{"formula": "Ti2Ni2AlBi", "sg": "I-42d", "case": "self-trapped hole", "xc": "r²SCAN", "remark": "no self-trapped carrier was found", "energy gain upon self-trapping [eV]": 0.00}
{"formula": "AgAuO2", "sg": "P21/c", "case": "small hole polaron", "xc": "r²SCAN", "remark": "no self-trapped carrier was found", "energy gain upon self-trapping [eV]": 0.00}
{"formula": "Cu2ZnSnSe3S", "sg": "P1", "case": "self-trapped electron", "xc": "r²SCAN", "remark": "no self-trapped carrier was found", "energy gain upon self-trapping [eV]": 0.00}
{"formula": "MgSeO4", "sg": "Pnma", "case": "self-trapped hole", "xc": "r²SCAN", "energy gain upon self-trapping [eV]": 0.91, "energy level above the valence band maximum [eV]": 2.40, "distortion energy E_dist [eV]": 1.49, "migration barrier [eV]": 0.33}
{"formula": "KCa4(BO3)3", "sg": "Ama2", "case": "self-trapped hole", "xc": "r²SCAN", "energy gain upon self-trapping [eV]": 1.16, "energy level above the valence band maximum [eV]": 2.51, "distortion energy E_dist [eV]": 1.35, "migration barrier [eV]": 0.56}
{"formula": "Bi14Mo5O36", "sg": "C2", "case": "electron self-trapping", "xc": "r²SCAN", "energy gain upon self-trapping [eV]": 0.77, "Ec − Et [eV]": 1.66, "distortion energy E_dist [eV]": 0.89}
{"formula": "CdBeS2", "sg": "I-42d", "case": "small hole polaron", "xc": "r²SCAN", "remark": "no self-trapped carrier was found", "energy gain upon self-trapping [eV]": 0.00}
{"formula": "Ag3P11", "sg": "Cm", "case": "small hole polaron", "xc": "r²SCAN", "remark": "no self-trapped carrier was found", "energy gain upon self-trapping [eV]": 0.00}